formula & symmetry & system & method & remark & result \\
\hline
trigonal RbMgIrCl$_6$ & P312, #149 & neutral $\mathrm{Vac_{Cl}}$, 27 atoms/cell & PBEsol+SOC & - & net μ$_{spin}$ per cell 0.924 μB; maximum atom-resolved spin moment 0.600 μB; maximum on-site orbital magnetic moment (absolute value) 0.319 μB \\
monoclinic CsRbAg$_6$Te$_3$S & Cm, #8 & - & r²SCAN & - & cell volume per atom 36 Å3/atom \\
tetragonal TiNb$_4$Ge$_3$ & I4/mcm, #140 & (101) surface, thickness t = 11.2 Å & HSE12s & - & mean density of states in a window of roughly ±0.2 eV centred on E$_F$ 0.443 states/eV per atom \\
monoclinic NiAgS$_4$ & P2/c, #13 & neutral $\mathrm{Vac_{Ag}}$, 24-atom cell, chemical potentials of the pure elements & MACE-MPA-0 (machine-learned potential) & - & energy of formation 0.5 eV \\
cubic titanium orthosilicate & F$\bar{4}$3m, #216 & neutral $\mathrm{Li_{i}}$, 24 atoms/cell & r²SCAN+D3(BJ) & - & net μ$_{spin}$ per cell 1 μB; maximum atom-resolved spin moment 0.189 μB \\
monoclinic Ag$_2$HgGeSSe$_3$ & Cm, #8 & (010) surface, thickness t = 12.4 Å & WC & - & E$_{vac}$ − E$_{CBM}$ 4.9 eV \\
tetragonal Sr$_2$LiAgTe$_2$F$_2$ & P$\bar{4}$m2, #115 & - & PET-MAD-S 1.6 (machine-learned potential) & - & cell volume per atom 23 Å3/atom \\
monoclinic PtPd$_3$Se$_8$ & C2/m, #12 & - & r²SCAN+D3(BJ) & - & mean density of states in a window of roughly ±0.4 eV centred on E$_F$ 0.344 states/eV per atom \\
rhombohedral HfZrAsP & R3m, #160 & - & PBEsol & - & mean density of states in a window of roughly ±0.2 eV centred on E$_F$ 0.152 states/eV per atom; average electron speed at the Fermi level 3.602 10⁵ m/s \\
monoclinic Zr$_2$AlSi$_2$ & C2/c, #15 & (010) surface, thickness t = 5.2 Å & optB88-vdW & - & mean density of states in a window of roughly ±0.2 eV centred on E$_F$ 0.586 states/eV per atom \\
Sc$_2$Sb$_2$STe$_5$ & - & ultrathin sheet & LDA & doubtful & E$_{vac}$ − E$_{CBM}$ 4.6 eV \\
orthorhombic Sc$_4$Zn$_6$SiGe & Fmm2, #42 & - & PET-MAD-S 1.6 (machine-learned potential) & - & E$_f$ -0.5 eV/atom \\